Formula; System; Functional; Remark; Mean Ag–Ag back-bond ICOHP before modification (intact bonds, lifted surface Ag bonded to 2 added O) [eV]; Post-modification mean ICOHP of intact back-bonds to Ag, for lifted surface Ag bonded to 2 added O [eV]
clean Ag(111) surface after uptake of 27.8 O atoms/nm²; A = 0.86 nm² per surface cell; r2SCAN+rVV10; "a rebuilt layer, which a real surface needn't reach; from a provisional projection; the slab may be too thin"; -0.61; -0.28